GeSnS2Se2, sheet, -1.2% uniaxial strain along a shortest lattice vector | DFT (PBEsol) (remark: doubtful: the gap is so narrow that the bands may be inverted) | electron band mass: 0.38 m_e
Zn2Mg2Si4P3N5 (space group P1, triclinic), uniaxial strain ∥ [100]: +2% | DFT (PBE) | electron band mass: 0.59 m_e
HfZrSrBaO6 (space group F-43m, cubic) | DFT (PBE) | electron band mass: 0.49 m_e
CSiO4 (space group Cmmm, orthorhombic) | DFT (PBEsol) | electron band mass: 0.44 m_e
PbAs2Nb2O9 (space group I4/mmm, tetragonal) | DFT (LDA) | electron band mass: 0.44 m_e
zircon-type scandium phosphate, ε_biax = +1% in the (001) plane | DFT (PBEsol) (remark: doubtful) | electron band mass: 4.13 m_e
GeSn3O4 (space group Cm, monoclinic) | r2SCAN+rVV10 | electron band mass: 0.36 m_e
PtZrTiS6, sheet, +1.5% biaxial strain in its plane | GFN1-xTB (tight binding) (remark: doubtful) | electron band mass: 3.69 m_e
CuPbOF (space group P4/nmm, tetragonal) | revPBE | electron band mass: 0.46 m_e
Sn3SiO8 (space group P2/m, monoclinic), pressure: 5 GPa | DFT (PBEsol) | electron band mass: 0.23 m_e
In2ScYN4 (space group P2/m, monoclinic) | revPBE | electron band mass: 0.37 m_e
Ta2LiNaO6 (space group R3, rhombohedral), uniaxial strain ∥ [1-100]: -3% | DFT (PBEsol) | electron band mass: 0.85 m_e
theta-Al2O3 (space group C2/m), +4.5% biaxial strain in the (001) plane, other dimensions held | DFT (PBE) | electron band mass: 0.34 m_e
Sn3SrBa2O9 (space group P4/mmm, tetragonal) | DFT (PBEsol) | electron band mass: 0.17 m_e
Al2Se2ClBr (space group Pmm2, orthorhombic) | PBE+D3(BJ) | electron band mass: 1.23 m_e
Zn2Mg3O5 (space group C2/m, monoclinic), uniaxial strain ∥ [001]: -1.5% | DFT (PBEsol) | electron band mass: 0.29 m_e
GeSc2S2Te2 (space group R3m, rhombohedral) | rVV10 | electron band mass: 0.53 m_e
Sn3CdO4, ultrathin sheet | PBEsol+U | electron band mass: 3.39 m_e
MgZnO2 (space group R-3m), +1.2% shear strain between [11-20] and [1-100] | DFT (PBEsol) | electron band mass: 0.26 m_e
Ge4S2SeTe (space group Cm, monoclinic) | DFT (LDA) | electron band mass: 0.24 m_e
B6P5N (space group Cm, monoclinic), [100]–[010] shear strain: +3% | DFT (PBEsol) (remark: doubtful) | electron band mass: 0.35 m_e
PtTi2Ba4O10 (space group Cmce, orthorhombic) | DFT (PBEsol) | electron band mass: 1.55 m_e
wurtzite MgO (space group P63mc) | DFT (PBE) | electron band mass: 0.35 m_e
AuSe2NbO7 (space group Cmcm, orthorhombic) | DFT (LDA) | electron band mass: 0.64 m_e